| Crystal | Space group | Case | Theory | Remark | Computed electronic band gap [eV] | measured |
|---|---|---|---|---|---|---|
| Pb₂Cd₂SnSe₅ | P1̄ | - | LDA | - | 0.33 | - |
| Re₄S₂Se₅Te | P3m1 | - | PBEsol | - | 0.00 | - |
| BaOsSbO₆ | P312 | - | AM05 | - | 0.00 | - |
| PN₂Cl₅ | P1 | at 1.5 GPa | PBEsol0 | - | 5.02 | - |
| YAlSi2 | P-3m1 | - | LDA (VWN) | - | 0.00 | - |
| MgPd5 | R32 | - | PBEsol+DMFT | - | 0.00 | - |
| C₅H₄N₂O₃S₂ | P1̄ | -1.2% biaxial strain in the (001) plane | rVV10 | doubtful: the cell isn't fully relaxed | 2.00 | - |
| Nb₂GaC MAX phase | - | -1% uniaxial strain along [0001] | r2SCAN+SOC | - | 0.00 | - |
| Li2SnF6 | P321 | - | GW (G0W0 from r2SCAN) | - | 10.13 | - |
| Y5LiIn4 | P4/mmm | +2.4% uniaxial strain along [100] | HSE06 | - | 0.00 | - |
| C₂₆H₁₂Br₄GaS₁₄ | P2₁/m | -1.6% biaxial strain in the (001) plane | rVV10 | - | 0.00 | - |
| Si₃GeO₈ | I4̄2m | - | HSE06+D3(BJ) | - | 5.88 | - |
| Co3PtNi4 | P4/mmm | - | PBEsol+DMFT | - | 0.00 | - |
| Au₃GeS₄ | Pmn2₁ | - | PBEsol | - | 0.00 | - |
| ZrTiSi₂Se₂ | P4mm | - | revTPSS | - | 0.00 | - |
| K₂TlNbO₄ | I4̄2m | - | HSE06 | - | 4.92 | - |
| Nb₂WRe₅ | Imm2 | - | HSE06 | - | 0.00 | - |
| RhAsS | Pmn21 | on the lattice of CoAsS | r2SCAN | - | 0.47 | unstrained RhAsS (phase not stated): band gap = 1.2 eV |
| CuO₂F | C222₁ | on the lattice of AuO2F | HSE06+D3(BJ) | - | 1.38 | - |
| Ca₃P₂ | P6₃/mmc | - | GW (G0W0 from r2SCAN) | - | 2.73 | - |
| AgSb₂F₁₂ | P1̄ | +1.6% biaxial strain in the (001) plane | HSE06+D3(BJ) | - | 0.00 | - |
| Mn₂Co₃Ge | P3̄m1 | at 6 GPa | rVV10 | - | 0.00 | - |
| pyrite PtN₂ | - | -1% biaxial strain in the (111) plane | HSE06 | - | 2.70 | - |
| Zr₄GaSi | I422 | at 1.5 GPa | HSE06 | - | 0.00 | - |
| Rh₃Ni₃Ru₂Al₈ | P4/mmm | +1% biaxial strain in the (001) plane, other dimensions held | HSE06 | - | 0.00 | - |
| Ta₃Pt₂Ni | P2₁/m | - | HSE06 | - | 0.00 | - |
| Li₂KAsI₆ | R3̄ | - | HSE06 | - | 3.41 | - |
| CrRh5 | Cmmm | - | r2SCAN | - | 0.00 | - |
| Ru3In2B2 | Cmmm | - | HSE06 | - | 0.00 | - |
| Pt₄Fe₄Ga | I4/mmm | - | AM05 | - | 0.00 | - |
| Hf₂Sn | I4/mmm | +1.5% biaxial strain in the (001) plane | HSE06 | - | 0.00 | - |
| SrPtPb | P2₁3 | - | rSCAN | - | 0.00 | - |